Q: What does r2SCAN give for the (001) facet of Th2As3S (P21/m, no. 11) (remark: on (001), with the saddle 0.09 eV below the gas)?
A: The r2SCAN activation energy for H2O dissociation from the gas phase is 0.00 eV.

Task: estimate the r2SCAN result for the (0001) facet of Ti9Au2C6Cl4 (P-31m, no. 162) (remark: on (0001), next to Au).
Answer: r2SCAN activation energy for H2O dissociation from the gas phase 2.01 eV, energy barrier for H2O dissociation from the molecularly adsorbed state (r²SCAN) 2.35 eV and r2SCAN transition-state energy for H2O dissociation 2.01 eV